Calculated properties

Calculations on diffusion of interstitial hafnium in sinoite (disilicon dinitride oxide) (path: the lowest for long-range travel along one line, charge +2) with r2SCAN (remark: the supercell may bias an open shell's anisotropy; not checked against measurements) yield a ∂E_m/∂ε_biax in the (001) plane, tensile strain positive of -105 meV/% and a dE_m/dε (uniaxial stress ∥ [100], tensile ε > 0) of -23 meV/%. Calculations on the reaction Ru(PhEt)(chd)* + O* → Ru(PhEt)* + cyclo[CH(O)CH2CH2CHCHCH]* on Ru(10-11) (PhEt: ethylbenzene, chd: 1,3-cyclohexadiene) with harmonic transition-state theory on rev-vdW-DF2 (remark: this method missed its lab check on barriers; a lower path, on which other bonds change too, may exist; the path's real top is probably higher; only an estimate, as no saddle converged) yield a common logarithm of the rate constant of the back reaction in s⁻¹ per site, at 300 °C and unit coverages of -42.9. With r2SCAN, we obtain for CdTe [F-43m] (in biaxial tension in (111), equal strains in the plane, free along its normal) a strain energy at 12% biaxial strain of 183.9 meV per atom and a strain energy at 14% biaxial strain of 239.0 meV per atom. With DD-r2SCAN, we obtain for the W_{Hf}-H_{i} complex in baddeleyite-type hafnium dioxide (total spin moment of 0 μB in the +3 charge state and 1 μB in the +2 charge state) (remark: the pair isn't bound at some charges; such values missed their lab check) a FWHM at 0 K of the luminescence from electron capture by a centre of charge +3 of 0.57 eV.